According to rev-vdW-DF2, Ru(cyclo[C(CH2)CHCHCHCH])(ads) on ruthenium (0001) has a shortest Ru(adsorbate)–Ru(surface) bond length of 2.40 Å, a d(C_ads–Ru_surf), shortest of 2.24 Å, a d_max(Ru-C) within the adsorbate of 2.28 Å and a longest carbon-carbon bond length in the adsorbate of 1.48 Å.
According to r2SCAN-D4/SMD//B3LYP-D4 with 12 explicit outer waters, the aqueous equilibrium [GeCl3(OH)2]⁻ + H2O ⇌ [GeCl3(OH)3]²⁻ + H⁺ (remark: the same calculation in ωB97M-V/SMD missed its lab check; the method's mean absolute error on like measurements is 2.6 log units) has a pK_a at 25 °C of 4.5.
According to optB88-vdW//rev-vdW-DF2, the reaction MoOI2* → MoI2* + O* on Mo(321) (remark: the same calculation in rev-vdW-DF2 missed its lab check; a bond is so stretched that an adsorbate may be little more than its pieces; the barrier may be far too high, as the path may not begin at the reactant's lowest pose) has a barrier height from the adsorbed reactant to the transition state of 0.53 eV.
At the one-shot HSE06 on r2SCAN+rVV10 orbitals and geometries level, a slab model of the monoclinic Hf0.5Zr0.5O2 (110) surface (P21/c, free-standing, 8 cation layers) (alternating Hf and Zr planes, 2 H2O adsorbed per 38 Å² cell on each surface) (remark: the same calculation in r2SCAN+rVV10 missed its lab check) shows an E_surf (mean of both faces, relative to the crystal and free H2O at 0 K) of 0.2 J/m² and an adsorption energy per H2O relative to the bare film (negative if favorable) of -1.511 eV.
According to CCSD(T)//PBE0-D3(BJ), the gas-phase reaction Mg(tBu)2 → MgH(tBu) + Me2C=CH2 (remark: not checked against measurements) has a one-step activation enthalpy at 298 K of 139.3 kJ/mol.
According to DFT-LDA, Sn-alloyed SrTiO3 perovskite with 3 Sn on the Ti sublattice per 8 formula units (single stress-free SQS, space group P1, pseudocubic axes a ≤ b ≤ c, single-domain response at 0 K and constant strain) (remark: the same calculation in r2SCAN+rVV10 missed its lab check; a very soft mode makes the permittivity uncertain along one axis; functionals disagree over twofold along one direction; functionals disagree on how polar it is; the cell is polar, so this may be a frozen ferroelectric's response; omits the quantum motion that keeps real SrTiO3 non-polar) has a Tr(ε_static)/3 of 180, a static relative permittivity along the a axis of 208, a static κ along the b axis of 245 and a static dielectric tensor component εcc of 88.1.
At the ωB97M-V//ωB97X-D3(BJ) level, the gas-phase dissociative electron attachment e⁻ + SiF2(OSiMe3) → SiF2 + OSiMe3⁻ (remark: not checked against measurements) shows a thermodynamic threshold (T = 0 K) of 0.59 eV.
According to CCSD(T)//ωB97X-D3(BJ), the gas-phase dissociation BF3(NHMe2) → BF3 + HNMe2 (remark: not checked against measurements) has a bond dissociation energy D_0 of 1.22 eV.
At the r2SCAN meta-GGA level, the point defect Ta(B) in Al7BN8 (space group Cm, monoclinic) (ordered alloy) shows a Bader charge of the Ta atom in charge state +2 of 2.58 e, a Bader charge of the Ta atom in charge state +1 of 2.23 e, a Bader charge of the Ta atom in charge state 0 of 1.83 e and a Bader charge of the Ta atom in charge state -1 of 1.39 e.
According to r2SCAN meta-GGA, a Ga atom (bonded to 4 O; 3.85 Å from the defect) at an O vacancy (charge 0; the missing O was bonded to 1 In, 2 Ga and 1 Zn; nearest metals Ga at 1.6 Å, In at 1.7 Å, Ga at 2.1 Å, Zn at 2.5 Å and Zn at 3.6 Å) in amorphous In-Ga-Zn oxide (In:Ga:Zn = 1:2:1) (remark: not checked against measurements; a learned potential made the glass; with the core hole its sign may differ) has a Ga 1s binding energy shift without final-state effects, relative to the Ga average in the defect-free film of -0.05 eV and a Ga 1s binding energy shift in the initial-state approximation, relative to the same atom without the defect of 0.11 eV.
At the transition-state theory on rev-vdW-DF2//r2SCAN+rVV10 level, the reaction O-H* + MoOCl4 → O-MoOCl3* + HCl at a full inhibitor layer of butylphosphonic acid (bound by BuPO3H2 + OH* → PC4H10O3* + H2O; 3.4 per nm²) on OH-terminated amorphous SiO2 (4.1 OH nm⁻²) (1.45 nm² supercell, gas pressure 10 Pa) (remark: not checked against measurements; from a constrained structure, not a true saddle; one patch of a glass that a learned potential made; the slab has a lower form; the true top may be higher; with estimated vibrations) shows a log10 of the net rate per site in s⁻¹ at 250 °C, ignoring competing reactions of -23.5, a log10 of the net rate per site in s⁻¹ at 400 °C, ignoring competing reactions of -18.5 and a log10 of the net rate per site in s⁻¹ at 550 °C, ignoring competing reactions of -15.3.
According to r2SCAN+rVV10, ZrO2 (polar orthorhombic, No. 29) doped with Lu and Ta on 6.25% and 6.25% of the cation sites respectively (zero stress, single Zr28Lu2Ta2O64 SQS, homogeneous polarization switching via the tetragonal phase) (remark: not checked against measurements) has a ΔE(reversed − initial), same dopant site occupancy of -2.6 meV per formula unit and a spontaneous polarization Ps (half the switched charge along c) of 53.5 μC cm⁻².